DFT results

With DD-PBE0 on HSE06 geometries, we obtain for Al on Si's site next to C on Si's site in 3C-SiC (space group F-43m) (3C polytype, charge 0, spin 1/2, about Cs symmetry, nucleus: C with 1 C at 1.59 Å, 2 Si at 1.94 Å and 1 Al at 2.19 Å, with the most spin) a carbon-13 contact hyperfine coupling of 40.2 MHz, an anisotropic ¹³C HFC A_aniso (A∥ = A_iso + 2A_aniso) of 40.4 MHz and a spin density integrated over the atom's Voronoi cell of 0.418 electrons.
Calculations on Se_C in cubic diamond (carbon) (charge -1, spin 1/2, about Cs symmetry, nucleus: C with 3 C at 1.51 to 1.52 Å and 1 Se at 1.87 Å, 1.87 Å from the atom with the most spin, the higher in isotropic coupling's size of 2 such) with DD-PBE0 on HSE06 geometries (remark: this charge is never the stable one; probably depends on the cell's size) yield a carbon-13 contact hyperfine coupling of 140 MHz, an anisotropic ¹³C HFC A_aniso (A∥ = A_iso + 2A_aniso) of 8.54 MHz and a spin density integrated over the atom's Voronoi cell of 0.089 electrons.